an intermediate of the gas-phase ligand exchange RuOF4 + Al(CH3)2Cl → RuOClF3 + Al(CH3)2F, singlet, with both the old and the new bonds; ωB97M-V//ωB97X-D3(BJ) (remark: not checked against measurements); H − H(separated reactants) at 298 K -118.8 kJ/mol